Calculated properties

Crystal & Symmetry & Theory & Average phonon broadening relative to mode frequency at 300 K from the BTE with the r2SCAN functional [%] \\
\hline
trigonal CaAg2Te2 & No. 164 & Boltzmann equation in r²SCAN & 20.10 \\